Simulation summary

- cyclo[C(CHCH2)CCHCHCH](a) → cyclo[C(CHCH2)CCCHCH](a) + H(a) step on a NiAl(100) slab with Al termination: r2SCAN+rVV10//rev-vdW-DF2 (remark: the same calculation in rev-vdW-DF2 missed its lab check) forward barrier E_a,fwd, referenced to the adsorbed reactant 1.42 eV
- AuAl2 (#225), potassium replacing gold (K_Au), rich limits set by the pure elements or spontaneous vacancies, ignoring other compounds: optB86b-vdW on r2SCAN geometries (remark: not checked against measurements) defect formation energy of dissolved K, Au-rich chemical potentials, bulk K reference 5.17 eV, defect formation energy of dissolved K, Al-rich chemical potentials, bulk K reference 3.84 eV
- α-cristobalite SiO2(101) slab bearing 4.9 single silanols (≡Si-OH) per square nanometer of surface, band of the bend of OH bonded to Si (mixed with the Si-O stretch of OH bonded to Si; the higher in wavenumber of 2 such; one mode per cell) at the reacting site after the step O-HfI3* + H2S → O-HfI2(SH)* + HI (earlier: HfI4 binds at O-H and loses I as HI), 1.6 nm² cell: rev-vdW-DF2 (remark: such values missed their lab check in r2SCAN+rVV10; the product may have lower forms) band position (harmonic approximation) 991 1/cm
- α-AlF3(01-12) at its sixfold site, ligand transfer F* + SOCl2 → Cl* + SOFCl, which hands Cl to a top Al atom (originally bonded to 6 F), 1.92 nm² cell: RPBE//r2SCAN+rVV10 (remark: r2SCAN+rVV10 missed its lab check on barriers; a lower path may exist; the saddle may be that of another motion) ΔE‡ relative to the adsorbed state 1.02 eV, transition-state energy vs. reactants at infinite separation 0.61 eV, reverse barrier height referenced to the adsorbed products 0.26 eV, max_(i<j) (E_j − E_i) along the reaction path, including desorption 1.02 eV
- surface step Al(C2H5)2* + RuCl4* → Al(C2H5)2Cl* + RuCl3* on the Al/Ru-terminated (110) face of RuAl: harmonic transition-state theory on rev-vdW-DF2 (remark: this method missed its lab check on barriers) log10 k_fwd (s⁻¹ per site, unit coverages) at 200 °C 7.6, log10 k_fwd (s⁻¹ per site, unit coverages) at 300 °C 8.4, log10 k_fwd (s⁻¹ per site, unit coverages) at 400 °C 9.1, log10(k_rev/s⁻¹) at 300 °C, per site at unit coverages 9.9
- reaction H2O2 + TiF3(NH2) → NH3 + TiF3(OOH) in aqueous solution, undissociated molecules at 1 mol/L in pure water, no explicit solvent: DLPNO-CCSD(T)/CBS//B3LYP-D4 plus ωB97M-V/SMD solvation (remark: checked against only a few measurements) reaction free energy at 25 °C -53.4 kJ mol⁻¹
- MoC (#187), Fe in solid solution, rich limits set by the pure elements or spontaneous vacancies, ignoring other compounds: r2SCAN (remark: this method missed its lab check) equilibrium activation energy Q for diffusion via Mo vacancies in the Mo-rich limit, measured from its lowest-energy site 8.57 eV, equilibrium activation energy for diffusion by the Mo vacancy mechanism, relative to its most stable site (C-rich limit) 8.15 eV
- CHCHCHCHCCH on the (111) surface of copper: optB88-vdW//rev-vdW-DF2 (remark: the same calculation in rev-vdW-DF2 missed its lab check) formation energy w.r.t. CH4(g) + H2(g) 8.66 eV